First-principles data

According to PBEsol ΔSCF on r²SCAN+rVV10 geometries, a surface Ru atom (bonded to H and 9 Ru; level with the adsorbate-free surface's top heavy atom; one of 4 alike) beside reacted H2S (split into S (on Ru) and 2 × H (on Ru)) on pristine ruthenium (0001) substrate (coverage 0.99 per nm²) (remark: other products may be lower) has a core-level Ru 3d5/2 binding energy (from the Fermi level, calibrated to one measured line) of 279.71 eV and a core-level Ru 3d5/2 binding-energy shift (relative to the substrate's own line) of -0.29 eV.